{"formula": "Al4Sc2Ba6O15", "sg": "Cc", "xc": "a learned potential, harmonic, on a structure that the potential relaxed and DFT didn't", "minimum optical mode frequency at Γ from a machine-learning force field (MLFF, imaginary modes negative) [cm⁻¹]": 46, "MLIP highest zone-center phonon frequency without the non-analytical correction [cm⁻¹]": 832, "lowest vibrational wavenumber among modes that double the unit cell (machine-learned force field, negative when imaginary) [cm⁻¹]": 39, "most negative phonon frequency (MLIP, 0 if no imaginary modes) [cm⁻¹]": 0, "maximum phonon frequency (machine-learning potential) [cm⁻¹]": 857, "mean phonon frequency ⟨ω⟩ (MLIP) [cm⁻¹]": 337}
{"formula": "Nd2O2(O2)", "sg": "C2/m", "xc": "a learned potential, harmonic, on a structure that the potential relaxed and DFT didn't", "minimum optical mode frequency at Γ from a machine-learning force field (MLFF, imaginary modes negative) [cm⁻¹]": 108, "MLIP highest zone-center phonon frequency without the non-analytical correction [cm⁻¹]": 849, "lowest vibrational wavenumber among modes that double the unit cell (machine-learned force field, negative when imaginary) [cm⁻¹]": 59, "most negative phonon frequency (MLIP, 0 if no imaginary modes) [cm⁻¹]": 0, "maximum phonon frequency (machine-learning potential) [cm⁻¹]": 852, "mean phonon frequency ⟨ω⟩ (MLIP) [cm⁻¹]": 308}